{"formula": "SiH3N(CH3)2(ad) → SiH2N(CH3)2(ad) + H(ad) on Ni/Si-terminated NiSi(111) precovered with PF3 at 2.6 × 10¹⁴ cm⁻²", "case": "supercell area of 1.16 nm²", "xc": "harmonic transition-state theory on rev-vdW-DF2", "remark": "this method missed its lab check on clean surfaces' barriers; the saddle has no imaginary mode on a rigid slab; the layer rearranges into a higher form than its reference, and a lower one may exist; may be too fast, as any rise to the separated fragments isn't counted", "base-10 logarithm of the reaction probability per incident gas molecule at 300 °C, if not blocked by the layer": -0.4}
{"formula": "reaction Ru(acac)2(CO)2* → Ru(acac)2(CO)* + CO* on Al-terminated RuAl(100) precovered with 14.9 Al per nm²", "case": "1.61 nm² cell, acac: acetylacetonate", "xc": "harmonic transition-state theory on optB88-vdW//rev-vdW-DF2", "remark": "the same calculation in rev-vdW-DF2 missed its lab check on clean surfaces' barriers; the layer is metastable; may be too fast, as any rise to the separated fragments isn't counted", "log10 of the reactive sticking probability at 300 °C": -0.1}
{"formula": "HCOOH* dissociation to CHOH* + O* on (CH3)3CN/Mo(321) with 3.0 (CH3)3CN species/nm²", "case": "supercell area of 1.67 nm²", "xc": "harmonic transition-state theory on optB88-vdW//rev-vdW-DF2", "remark": "the same calculation in rev-vdW-DF2 missed its lab check on clean surfaces' barriers; the layer has a lower arrangement that the search missed; counts from the reactant's rearranged layer; the search may have missed a lower arrangement of the layer; any barrier to entering the layer is left out", "base-10 logarithm of the reaction probability per incident gas molecule at 300 °C, if not blocked by the layer": 0.0}
{"formula": "elementary step (CH3)2NNH2* ⟶ CH3N(CH2)NH2* + H* on an Ir(111) surface precovered with hexafluoroacetylacetonate at 1.9 nm⁻²", "case": "1.61 nm² cell, hfac: hexafluoroacetylacetonate", "xc": "harmonic transition-state theory on RPBE//rev-vdW-DF2", "remark": "any barrier to entering the layer is left out; may be too fast, as any rise to the separated fragments isn't counted", "base-10 logarithm of the reaction probability per incident gas molecule at 300 °C, if not blocked by the layer": -11.8}
{"formula": "the reaction HCHO* → HCO* + H* on Ru(0001) precovered with 2.5 acac per nm²", "case": "1.59 nm² cell, acac: acetylacetonate", "xc": "harmonic transition-state theory on rev-vdW-DF2", "remark": "this method missed its lab check on clean surfaces' barriers; any barrier to entering the layer is left out", "base-10 logarithm of the reaction probability per incident gas molecule at 300 °C, if not blocked by the layer": 0.0}
{"formula": "the reaction Al(CH3)2Cl* → Al(CH3)2* + Cl* on Al/Co-terminated CoAl(110) precovered with 6.6 CH3 per nm²", "case": "0.91 nm² cell", "xc": "harmonic transition-state theory on optB88-vdW//rev-vdW-DF2", "remark": "the same calculation in rev-vdW-DF2 missed its lab check on clean surfaces' barriers; the barrier may be too high, as the path starts above the reactants' lowest state; the saddle has no imaginary mode on a rigid slab; the layer rearranges into a higher form than its reference, and a lower one may exist; any barrier to entering the layer is left out", "base-10 logarithm of the reaction probability per incident gas molecule at 300 °C, if not blocked by the layer": -8.6}
{"formula": "the reaction IrCl3* → IrCl2* + Cl* on Si-terminated IrSi(011) (axes b < a < c) precovered with 7.6 Si per nm²", "case": "1.57 nm² cell", "xc": "harmonic transition-state theory on RPBE//rev-vdW-DF2", "remark": "no saddle, as the path falls straight to the products; may be too fast, as any rise to the separated fragments isn't counted", "log10 of the reactive sticking probability at 300 °C": 0.0}
{"formula": "CH3OH* dissociation into CH2OH* + H* on the Rh(111) surface at an acac coverage of 1.9 nm⁻²", "case": "1.57 nm² cell, acac: acetylacetonate", "xc": "harmonic transition-state theory on r²SCAN+rVV10//rev-vdW-DF2", "remark": "the same calculation in rev-vdW-DF2 missed its lab check on clean surfaces' barriers; the barrier may be too high, as the path starts above the reactants' lowest state; any barrier to entering the layer is left out; the slab's lower magnetic state isn't used", "base-10 logarithm of the reaction probability per incident gas molecule at 300 °C, if not blocked by the layer": -0.7}
{"formula": "surface Al(C2H5)3 splitting into Al(C2H5)2 and C2H5, all adsorbed, on Al/Ni-terminated NiAl(110) precovered with 2.4 acac per nm²", "case": "1.64 nm² cell, acac: acetylacetonate", "xc": "harmonic transition-state theory on RPBE//rev-vdW-DF2", "remark": "may be too fast, as any rise to the separated fragments isn't counted", "base-10 logarithm of the reaction probability per incident gas molecule at 300 °C, if not blocked by the layer": -32.0}
{"formula": "the reaction AlI3* → AlI2* + I* on Al-terminated γ-TiAl(110) precovered with 3.7 CH3CH(CH3)O per nm²", "case": "1.37 nm² cell", "xc": "harmonic transition-state theory on RPBE//rev-vdW-DF2", "remark": "the saddle has no imaginary mode on a rigid slab; the layer rearranges into a higher form than its reference, and a lower one may exist; the search may have missed a lower arrangement of the layer; the barrier may be too low, as DFT didn't follow the whole path; any barrier to entering the layer is left out; an earlier saddle may be higher; may be too fast, as any rise to the separated fragments isn't counted", "base-10 logarithm of the reaction probability per incident gas molecule at 300 °C, if not blocked by the layer": -24.0}
{"formula": "reaction AlH3(N(CH3)3)* → AlH2(N(CH3)3)* + H* on Al-terminated Al3Ta(110) precovered with 5.7 I per nm²", "case": "supercell area of 1.4 nm²", "xc": "harmonic transition-state theory on optB88-vdW//rev-vdW-DF2", "remark": "the same calculation in rev-vdW-DF2 missed its lab check on clean surfaces' barriers; the layer rearranges into a higher form than its reference, and a lower one may exist; any barrier to entering the layer is left out; may be too fast, as any rise to the separated fragments isn't counted", "base-10 logarithm of the reaction probability per incident gas molecule at 300 °C, if not blocked by the layer": 0.0}
{"formula": "Si2Cl6* → SiCl2SiCl3* + Cl* on NbSi2(10-12), Si-terminated, 3.3 N(CH3)2 nm⁻² precoverage", "case": "supercell area of 1.53 nm²", "xc": "harmonic transition-state theory on optB88-vdW//rev-vdW-DF2", "remark": "the same calculation in rev-vdW-DF2 missed its lab check on clean surfaces' barriers; the layer rearranges into a higher form than its reference, and a lower one may exist; the search may have missed a lower arrangement of the layer; getting through the layer probably has a higher barrier; may be too fast, as any rise to the separated fragments isn't counted", "base-10 logarithm of the reaction probability per incident gas molecule at 300 °C, if not blocked by the layer": 0.0}
{"formula": "SiCl4* → SiCl3* + Cl* on CoSi2(111), Si-terminated, 6.3 CH2CHCH2 nm⁻² precoverage", "case": "supercell area of 1.12 nm²", "xc": "harmonic transition-state theory on optB88-vdW//rev-vdW-DF2", "remark": "the same calculation in rev-vdW-DF2 missed its lab check on clean surfaces' barriers; the barrier may be too high, as the path starts above the reactants' lowest state; the surface itself rearranges; the layer rearranges into a higher form than its reference, and a lower one may exist; the search may have missed a lower arrangement of the layer; the barrier may be too low, as DFT didn't follow the whole path; may be too fast, as any rise to the separated fragments isn't counted", "base-10 logarithm of the reaction probability per incident gas molecule at 300 °C, if not blocked by the layer": -18.0}
{"formula": "the reaction Ti(N(CH3)2)3(Cp)* → Ti(N(CH3)2)3* + (Cp)* on Si-terminated C54-TiSi2(111) precovered with 13.2 H per nm²", "case": "1.82 nm² cell", "xc": "harmonic transition-state theory on optB88-vdW//rev-vdW-DF2", "remark": "the same calculation in rev-vdW-DF2 missed its lab check on clean surfaces' barriers; the surface itself rearranges; counts from the reactant's rearranged layer; the top may be too high, as its layer is in a higher form than the reactant's; the search may have missed a lower arrangement of the layer; may include a further rebuilding of the surface; may be too fast, as any rise to the separated fragments isn't counted", "base-10 logarithm of the reaction probability per incident gas molecule at 300 °C, if not blocked by the layer": -12.6}
{"formula": "WO2Cl2* dissociation into WO2Cl* and Cl* on the Si-terminated (112) surface of tetragonal WSi2 with 12.1 preadsorbed O atoms per nm²", "case": "supercell area of 1.24 nm²", "xc": "harmonic transition-state theory on optB88-vdW//rev-vdW-DF2", "remark": "the same calculation in rev-vdW-DF2 missed its lab check on clean surfaces' barriers; the saddle has no imaginary mode on a rigid slab; the surface itself rearranges; the layer rearranges into a higher form than its reference, and a lower one may exist; may include a further rebuilding of the surface; may be too fast, as any rise to the separated fragments isn't counted", "base-10 logarithm of the reaction probability per incident gas molecule at 300 °C, if not blocked by the layer": -6.5}
{"formula": "decomposition of surface-bound Ni(PF3)4 to surface-bound Ni(PF3)3 and PF3 on silicon-terminated NiSi2(111)", "xc": "harmonic transition-state theory on RPBE//rev-vdW-DF2", "remark": "only an estimate, as no saddle converged", "log10 of the reactive sticking probability at 300 °C": -21.4}
{"formula": "Si2Cl6(ad) → SiCl2SiCl3(ad) + Cl(ad) on Co/Si-terminated CoSi(100) precovered with CH2CHCH2 at 2.6 × 10¹⁴ cm⁻²", "case": "supercell area of 1.17 nm²", "xc": "harmonic transition-state theory on optB88-vdW//rev-vdW-DF2", "remark": "the same calculation in rev-vdW-DF2 missed its lab check on clean surfaces' barriers; may be too fast, as any rise to the separated fragments isn't counted", "base-10 logarithm of the reaction probability per incident gas molecule at 300 °C, if not blocked by the layer": 0.0}
{"formula": "the reaction SiH3N(CH3)2* → SiH2N(CH3)2* + H* on Si-terminated TaSi2(10-12) precovered with 6.5 I per nm²", "case": "1.53 nm² cell", "xc": "harmonic transition-state theory on r²SCAN+rVV10//rev-vdW-DF2", "remark": "the same calculation in rev-vdW-DF2 missed its lab check on clean surfaces' barriers; the surface itself rearranges; the search may have missed a lower arrangement of the layer; may be too fast, as any rise to the separated fragments isn't counted", "base-10 logarithm of the reaction probability per incident gas molecule at 300 °C, if not blocked by the layer": -20.0}
{"formula": "bromine transfer to the surface (MoBr4* → MoBr3* + Br*) on Si-terminated Mo3Si(110) with an initial Si adatom density of 8.9 nm⁻²", "case": "supercell area of 1.35 nm²", "xc": "harmonic transition-state theory on optB88-vdW//rev-vdW-DF2", "remark": "the same calculation in rev-vdW-DF2 missed its lab check on clean surfaces' barriers; the saddle has no imaginary mode on a rigid slab; may be too fast, as any rise to the separated fragments isn't counted", "log10 of the reactive sticking probability at 300 °C": 0.0}
{"formula": "SiH3CH3* dissociation into SiH2CH3* and H* on the Si-terminated (112) surface of tetragonal MoSi2 with 16.9 preadsorbed F atoms per nm²", "case": "supercell area of 1.24 nm²", "xc": "harmonic transition-state theory on optB88-vdW//rev-vdW-DF2", "remark": "the same calculation in rev-vdW-DF2 missed its lab check on clean surfaces' barriers; the layer has a lower arrangement that the search missed; the surface itself rearranges; the layer rearranges into a higher form than its reference, and a lower one may exist; may include a further rebuilding of the surface; only an estimate, as no saddle converged", "base-10 logarithm of the reaction probability per incident gas molecule at 300 °C, if not blocked by the layer": -13.4}